DFT results

crystal & symmetry & system & method & remark & result \\
\hline
(101) Sc4NiRh surface & No. 97 & - & DFT (r2SCAN) & - & surface energy 1.38 J/m2 \\
Ti5CN4 & R-3m & - & DFT (r2SCAN) & - & ratio of the second-greatest to the greatest of the three principal plasma energies 1; share of sunlight that a flat surface absorbs 34 %; transmittance of daylight through a film 10 nm thick 65 %; plasmonic quality −ε1/ε2 at 633 nm 1.18; reflectance at 633 nm 60 %; contrast of the reflectance between polarisations at 633 nm 9 points \\
GaMoF6 & No. 148 & - & HSE06 with independent particles, at long wavelengths & - & long-wave birefringence by independent particles on HSE06's bands 0.004; long-wave refractive index by independent particles on HSE06's bands 1.52 \\
Ca4GaSn3 & No. 25 & - & r²SCAN+rVV10 & - & energy of formation -0.73 eV/atom \\
ordered In0.25Al0.75Sb & No. 215 & - & HSEsol & - & calculated band gap 1.47 eV \\
Y3Te3S & I4132 & - & DFT (r2SCAN) & - & net moment 0.00 μB/atom \\
Na2ZnS2 & No. 72 & - & Boltzmann equation in r²SCAN & - & share of the lattice thermal conductivity that is tunnelling between modes at 300 K by the Boltzmann equation in r2SCAN 19.08 %; ratio of the best direction's lattice thermal conductivity to the worst's at 300 K by the Boltzmann equation in r2SCAN 1.47; lattice thermal conductivity in its worst direction at 300 K by the Boltzmann equation in r2SCAN 1.19 W/(m K); mean width of the phonons, as a share of their frequency, at 300 K by the Boltzmann equation in r2SCAN 6.54 %; mean lattice thermal conductivity at 300 K by the Boltzmann equation in r2SCAN 1.39 W/(m K); mean lattice thermal conductivity in r2SCAN at 300 K in grains of 20 nm 0.899 W/(m K) \\
ZrSi2-type HfGe2 & - & - & r²SCAN+rVV10 & - & density 10.18 g/cm³; energy above competing phases -35 meV/atom; cohesive energy 5.45 eV/atom; states at Fermi level 0.26 per eV per atom \\
(123) Ag2ZnGeTe4 surface & No. 82 & - & r²SCAN+rVV10 & may be polar & surface energy 0.49 J/m2 \\
Pr2CdO2 & I4/mmm & - & DFT (r2SCAN) & - & density 6.43 g/cm³; energy above competing phases 53 meV/atom; states at Fermi level 0.31 per eV per atom \\
Sc6Te2Se & No. 12 & - & DFT (r2SCAN) & - & volume 22.8 Å³/atom \\
SrLaGa3 & No. 63 & spin-orbit: if heavy & DFT (r2SCAN) & - & logarithmic mean energy of the phonons that couple in r2SCAN, with any correction for spin-orbit coupling 10.8 meV; London penetration depth without defects in r2SCAN, with any correction for spin-orbit coupling 111 nm; coherence length without defects in r2SCAN, with any correction for spin-orbit coupling 113 nm; spread of the superconducting gap over the Fermi surface in r2SCAN, with any correction for spin-orbit coupling 52 %; product of λ and the phonons' mean square energy in r2SCAN, with any correction for spin-orbit coupling 101 meV² \\